Simulation summary

Co<sub>7</sub>Cu<sub>7</sub>Ru<sub>2</sub> in #156, Ir on the Co site (site 5 of 7), 4.76% Ir doping
functional: PBEsol
lattice constant a: 2.536 Å
c-axis length: 32.76 Å
⟨d⟩ from the doped site to its 12 NNs: 2.552 Å
relative variation of the volume per atom: 0.588 %

Hf<sub>10</sub>Sb<sub>4</sub>SnV in #5
functional: PBEsol+DMFT
highest long-lived on-site d-electron moment in the paramagnetic (PM) phase: 0.491 μB
maximum short-time (τ = 0) d-shell moment: 1.951 μB

Ir3Rh, (0001) film, about 11 Å thick, with Zn for the outermost Ir
functional: PBEsol
remark: doubtful
density of states within about 0.2 eV of the Fermi energy: 0.933 states/eV per atom

YTiCu5Pd in Pmm2
functional: LDA
density of states within about 0.4 eV of the Fermi energy: 0.604 states/eV per atom

Se<sub>3</sub>SiTe<sub>3</sub>Y<sub>8</sub> in #166
functional: r²SCAN
lattice constant a: 8.311 Å
c-axis length: 20.98 Å

NbRhCo4 in F-43m, Fe substituting for Co, 1 in 16
functional: MS1
remark: doubtful: the cells may be in different spin or electronic states, so their differences needn't come from the stated change
density of states within about 0.4 eV of the Fermi energy: 0.804 states/eV per atom
electron spin polarization in an energy window around E<sub>F</sub>: -40.30 %
net magnetic moment of the simulation cell (spin only): 26.53 μB
max. atomic spin moment m<sub>s</sub>: 2.677 μB

GaLa<sub>2</sub>Ni<sub>4</sub>Si<sub>3</sub> in #115, neutral La-on-Ni antisite (site 3 of 3), 30-atom supercell, referenced to the pure elements
functional: r²SCAN
formation enthalpy: 2.7 eV

ordered WS<sub>0.5</sub>Te<sub>1.5</sub> in #6, 2D slab, 1L nanosheet
functional: r2SCAN+rVV10
remark: doubtful
ionization potential: 4.9 eV